Computed values

Crystal; System; Theory; Remark; Result
the gas-phase ion-pair formation e⁻ + ZrCl(OMe)2 → Zr(OMe)2⁺ + Cl⁻ + e⁻; -; r2SCAN-D4//ωB97X-D3(BJ); not checked against measurements; Eth (thermochemical, 0 K) 7.60 eV
aqueous conversion of [In(C3H5NO2S)(H2O)4]⁺ (distorted octahedral, singlet, ligand bound by 1 amine N and 1 thiol S) to [In(C3H5NO2S)(H2O)3]⁺ (octahedral, singlet, ligand bound by 1 amine N, 1 carboxyl O and 1 thiol S); "balanced by liquid water; ligand, in any protonation state: L-cysteinate"; r2SCAN-D4/SMD//B3LYP-D4 with no outer waters; not checked against measurements; standard Gibbs free energy change at 25 °C -8.6 kJ mol⁻¹